First-principles data

With r²SCAN, we obtain for the (041) surface of Mg3RhIn (Cmcm) a work function of 3.70 eV. Calculations on the FeYSi (001) surface (P4/nmm, #129) with r²SCAN yield a surface energy of 0.83 J/m2.